Calculated properties

Q: What does r2SCAN give for half-Heusler VCoSb(331) surface?
A: The surface energy is 1.39 J/m2.

Task: estimate the AFQMC on cohesion (with the RPA's size correction) result for Ga2AlAsSe3 in Cm.
Answer: cohesive energy by AFQMC 3.634 eV per atom and share of the cohesive energy that comes from correlation 42 %

Task: estimate the HSE06, with r2SCAN's spin-orbit correction result for TeSe in P1.
Answer: calculated band gap in the cell 0.88 eV
As measured, Se0.5Te0.5 (alloy, P3121) has an optical gap of 0.75 eV (approximate, nominal composition, optical absorption).

Task: estimate the r2SCAN result for HfNi$_{2}$Al$_{5}$(101) surface in I4/mmm (NSP calculation).
Answer: work function 4.50 eV

Task: estimate the r2SCAN result for ferroelectric LiNbO$_{3}$ in R3c.
Answer: formation energy -2.80 eV/atom
In the lab, LiNbO3 (R3c) shows a formation enthalpy of -2.8299 eV/atom (hexagonal, 298 K).

Q: What does r2SCAN give for ilmenite-type MgTiO$_{3}$?
A: The density is 3.91 g/cm³, the energy above competing phases is -20 meV/atom and the cohesive energy is 6.22 eV/atom.
In the lab, MgTiO3 (R-3) shows a density of 3.85 g/cm³ (hexagonal, 298 K).

Task: estimate the r2SCAN result for CaFeB in P4/nmm.
Answer: magnetisation μ0M in r2SCAN 0.22 T

Task: estimate the r2SCAN result for MnNi$_{4}$(121) surface in I4/m.
Answer: surface energy 2.01 J/m2

Q: What does r2SCAN give for NbVCr in Imma (remark: the magnetic order is undecided)?
A: The magnetic moment is 0.00 μB/atom.

Task: estimate the r2SCAN result for Ta$_{5}$Mn$_{3}$ in P4/mmm.
Answer: bulk modulus 240 GPa

Q: What does r2SCAN give for HfTaB2 in Amm2?
A: The shear modulus is 197 GPa and the Young's modulus is 467 GPa.

Task: estimate the r2SCAN result for La$_{3}$Ni$_{4}$Ga$_{4}$(110) surface in I$\bar{4}$3m.
Answer: work function 2.58 eV

Q: What does r2SCAN give for Nd2GaTe in Cmcm?
A: The shear modulus is 36.4 GPa and the Young's modulus is 91 GPa.

Task: estimate the HSE06 result for InGaSeS2 in R3m.
Answer: calculated least direct gap 0.96 eV and calculated band gap with spin-orbit coupling 0.79 eV

Q: What does r2SCAN give for MgZrN2 in I41/amd?
A: The bulk modulus is 198 GPa.

Task: estimate the r2SCAN result for Ag$_{6}$Al in C2/m.
Answer: magnetic moment 0.00 μB/atom

Q: What does r2SCAN give for Nb$_{6}$PtIn in Pm$\bar{3}$?
A: The calculated band gap is 0.00 eV.

Q: What does r2SCAN give for CuBC$_{4}$N$_{4}$ in P$\bar{4}$3m?
A: The volume is 15.6 Å³/atom.

Q: What does r2SCAN give for BaSi2O5 in C2/c?
A: The magnetic moment is 0.00 μB/atom.

Task: estimate the r2SCAN result for ScFe$_{3}$B$_{2}$ in P6/mmm.
Answer: bulk modulus 197 GPa

Q: What does r2SCAN give for Y$_{4}$Ni$_{2}$Zn$_{3}$ in P2/m?
A: The volume is 20.5 Å³/atom.

Task: estimate the HSE06 result for K$_{2}$Pb$_{3}$MnO$_{8}$ in R3m.
Answer: calculated least direct gap 1.31 eV, density 5.91 g/cm³ and energy above competing phases 95 meV/atom

Task: estimate the r2SCAN result for FeCo$_{4}$ in I4/m.
Answer: magnetic moment 2.01 μB/atom
Experiment gives Fe0.2Co0.8 (alloy) a saturation moment per atom of 1.95 μB.

Task: estimate the r2SCAN+DMFT at 600 K result for Ruddlesden-Popper Ca$_{3}$Ru$_{2}$O$_{7}$.
Answer: magnetic ions' share of the states at the poorer edge of the gap by DMFT, taken as 0 if there is no gap or a wide band sets it 0.00 %